compound, case, method, remark, "adsorption energy, defined as E(adsorbate/surface) − E(surface) − E(free adsorbate) [eV]"
"H2O2 adsorbed on Si(100)-(2×1), with one H on each dimer atom", "coverage 0.85 per nm², intact", ωB97M-V//r2SCAN+rVV10, "not checked against measurements; at best metastable, as a reacted form is lower in r2SCAN+rVV10", -0.30